First-principles data

SnF4 [I41/a] / r²SCAN / second-order elastic constant C11: 107 GPa / second-order elastic constant C12: 23.6 GPa / second-order elastic constant C13: 54.7 GPa / second-order elastic constant C33: 181 GPa / second-order elastic constant C44: 33.0 GPa / second-order elastic constant C66: 10.8 GPa
Ca2Cu3 [Immm] / r²SCAN / second-order elastic constant C44: 18.0 GPa / second-order elastic constant C55: 13.5 GPa / second-order elastic constant C66: 41.9 GPa